[MACE-MPA-0 (machine-learned potential)] Hf₂SrBaO₆ (P4/mmm, #123), P4/mmm order with 67% unlike pairs: relative energy E_rel (reference: Fm3̄m ordering) = -1.440 meV per atom